Formula & Space group & Theory & Result \\
\hline
BaAu$_{10}$In & #47 & DFT-r2SCAN & Ba-5d N(E$_{F}$) per eV per Ba atom 0.38; Au-5d N(E$_{F}$) per eV per Au atom 0.10; In-5s N(E$_{F}$) per eV per In atom 0.16; In-5p N(E$_{F}$) per eV per In atom 0.80 \\
CoAg$_{2}$Zn$_{5}$ & #139 & DFT-r2SCAN & Co-3d N(E$_{F}$) per eV per Co atom 0.43; Ag-4d N(E$_{F}$) per eV per Ag atom 0.027; Zn-3d N(E$_{F}$) per eV per Zn atom 0.005 \\
YCu2GeSi & I4mm & DFT-r2SCAN & Y-4d N(E$_{F}$) per eV per Y atom 0.37; Cu-3d N(E$_{F}$) per eV per Cu atom 0.081; Ge-4s N(E$_{F}$) per eV per Ge atom 0.016; Ge-4p N(E$_{F}$) per eV per Ge atom 0.23; Si-3p N(E$_{F}$) per eV per Si atom 0.22 \\
La$_{2}$RhGe$_{2}$ & #12 & DFT-r2SCAN & La-5d N(E$_{F}$) per eV per La atom 0.72; La-4f N(E$_{F}$) per eV per La atom 0.080; Rh-4d N(E$_{F}$) per eV per Rh atom 0.62; Ge-4s N(E$_{F}$) per eV per Ge atom 0.020; Ge-4p N(E$_{F}$) per eV per Ge atom 0.49 \\
LaTi$_{4}$Se$_{8}$ & #166 & DFT-r2SCAN & La-5d N(E$_{F}$) per eV per La atom 0.14; La-4f N(E$_{F}$) per eV per La atom 0.065; Ti-3d N(E$_{F}$) per eV per Ti atom 1.45; Se-4p N(E$_{F}$) per eV per Se atom 0.089 \\
Mg$_{6}$PtAu$_{12}$ & #148 & DFT-r2SCAN & Pt-5d N(E$_{F}$) per eV per Pt atom 0.25; Au-5d N(E$_{F}$) per eV per Au atom 0.061 \\
ErPdIn & #189 & DFT-r2SCAN & Er-5d N(E$_{F}$) per eV per Er atom 0.98; Pd-4d N(E$_{F}$) per eV per Pd atom 0.17; In-5s N(E$_{F}$) per eV per In atom 0.026; In-5p N(E$_{F}$) per eV per In atom 0.74 \\
TaVMo & #129 & DFT-r2SCAN & Ta-5d N(E$_{F}$) per eV per Ta atom 0.65; V-3d N(E$_{F}$) per eV per V atom 1.24; Mo-4d N(E$_{F}$) per eV per Mo atom 0.78 \\